DFT results

PBE+D3 run on tetragonal KLaSn2O6 (potassium lanthanum tin oxide) (space group P4/mmm), ε_[001] = +2%, uniaxial finished: conduction-band effective mass = 0.19 m0
PBEsol run on rhombohedral C3Si2 (space group R3m), biaxially strained by +0.5% in the (0001) plane (remark: doubtful: the gap is so narrow that the bands may be inverted) finished: conduction-band effective mass = 0.40 m0
PBEsol run on NaGaTe2 (space group I4/mcm), on the lattice of NaInTe2 (remark: doubtful: the gap is so narrow that the bands may be inverted) finished: conduction-band effective mass = 0.24 m0
PBEsol run on FeGa3 (space group P42/mnm), +2.4% biaxial strain in the (001) plane, other dimensions held finished: conduction-band effective mass = 1.05 m0
r2SCAN run on tetragonal TiWO5 (titanium tungsten oxide) (space group I4mm) (remark: doubtful) finished: conduction-band effective mass = 0.42 m0
optB88-vdW run on trigonal Sb2Te2ClI (space group P3m1) finished: conduction-band effective mass = 0.21 m0
PBEsol run on chalcopyrite lithium gallium ditelluride (space group I-42d) finished: conduction-band effective mass = 0.22 m0
PBEsol run on orthorhombic InGaAl4As6 (indium gallium aluminum arsenide) (space group C222), ε_biax = +2.4% in the (001) plane, all other strains zero finished: conduction-band effective mass = 0.06 m0
PBEsol run on HAlO2, ultrathin sheet, uniaxially strained in-plane by +2.4%, normal to a shortest lattice vector, remaining dimensions unchanged finished: conduction-band effective mass = 0.65 m0
non-SCC DFTB+LJ (tight binding) run on molybdenum(IV) sulfide (MoS2), ultrathin sheet, +4.5% in-plane biaxial strain finished: conduction-band effective mass = 0.57 m0
TPSS run on tetragonal Sr2ScNbO6 (strontium scandium niobium oxide) (space group P4/mmm) (remark: doubtful) finished: conduction-band effective mass = 0.41 m0
PBE run on rhombohedral PbCdSSe (space group R3m) finished: conduction-band effective mass = 0.22 m0
PBEsol run on SrCaPbTiO6 (space group I-4) finished: conduction-band effective mass = 0.41 m0
r2SCAN run on orthorhombic Zn5SSe2Te2 (space group Imm2) finished: conduction-band effective mass = 0.13 m0
revPBE run on SnGeTe2, sheet finished: conduction-band effective mass = 0.12 m0
PBE run on monoclinic ZrO2 (space group P21/c), +2.25% biaxial strain in the (001) plane finished: conduction-band effective mass = 1.76 m0
PBEsol run on trigonal Mg3CdZn2S6 (magnesium cadmium zinc sulfide) (space group P3m1) finished: conduction-band effective mass = 0.19 m0
SCAN run on ScNbO4 (space group Cmmm), +3.6% shear strain between [100] and [001] finished: conduction-band effective mass = 0.87 m0
rev-vdW-DF2 run on rhombohedral NiSnBr6 (nickel tin bromide) (space group R3) finished: conduction-band effective mass = 2.30 m0
PBEsol run on NaLaHfSnO6 (space group I-4), +1.6% uniaxial strain along [110], other dimensions held finished: conduction-band effective mass = 0.57 m0
PBE+D3(BJ) run on Li2CuBr3 (space group P-3m1) finished: conduction-band effective mass = 0.30 m0
PBE run on tetragonal SrBaZr2O6 (strontium barium zirconium oxide) (space group P4/mmm) finished: conduction-band effective mass = 0.51 m0
revPBE run on Cd3Sn3SSe5 (space group P3m1) finished: conduction-band effective mass = 0.82 m0
PBE run on trigonal InGa3Al2N6 (indium gallium aluminum nitride) (space group P3m1), ε_biax = +2.4% in the (0001) plane, all other strains zero finished: conduction-band effective mass = 0.16 m0